{"formula": "Li2AgTaTe4", "sg": "No. 111", "xc": "DFT (r2SCAN)", "ΔHf [eV per atom]": -0.63}
{"formula": "LaAc3Al4O12", "sg": "No. 229", "xc": "hybrid DFT (HSE06)", "ΔHf [eV per atom]": -3.42}
{"formula": "BaWRe2N6", "sg": "Amm2", "xc": "DFT (r2SCAN)", "ΔHf [eV per atom]": -0.44}
{"formula": "Ba2Sn17", "sg": "No. 227", "xc": "DFT (r2SCAN)", "ΔHf [eV per atom]": -0.14}
{"formula": "ordered Mg0.25Zn0.75BeTe2", "sg": "No. 81", "xc": "hybrid DFT (HSE06)", "ΔHf [eV per atom]": -0.59}
{"formula": "Rb4Re2O9", "sg": "No. 4", "xc": "r2SCAN0", "ΔHf [eV per atom]": -1.88}
{"formula": "Ni3Be2Zn", "sg": "No. 164", "xc": "DFT (r2SCAN)", "ΔHf [eV per atom]": -0.31}
{"formula": "LiFeP", "sg": "No. 129", "xc": "DFT (r2SCAN)", "ΔHf [eV per atom]": -0.60}
{"formula": "CrMoF6", "sg": "No. 148", "xc": "r2SCAN+U+rVV10", "ΔHf [eV per atom]": -2.92}
{"formula": "SbN", "sg": "P63mc", "xc": "DFT (r2SCAN)", "ΔHf [eV per atom]": 0.67}
{"formula": "Ti2FeNiSn2", "sg": "No. 115", "xc": "DFT (r2SCAN)", "ΔHf [eV per atom]": -0.33}
{"formula": "Ni2FeO4", "sg": "Fd-3m", "xc": "DFT (r2SCAN)", "ΔHf [eV per atom]": -1.36}
{"formula": "Mg2CrTa2O8", "sg": "No. 2", "xc": "r2SCAN+U", "ΔHf [eV per atom]": -2.97}
{"formula": "RuOsIr4Zn2Ga4Ge4", "sg": "No. 34", "xc": "DFT (r2SCAN)", "ΔHf [eV per atom]": -0.33}
{"formula": "LaZnAlP2O", "sg": "No. 186", "xc": "hybrid DFT (HSE06)", "ΔHf [eV per atom]": -1.60}
{"formula": "BaSr2PbTe4", "sg": "No. 47", "xc": "r2SCAN+rVV10", "ΔHf [eV per atom]": -1.65}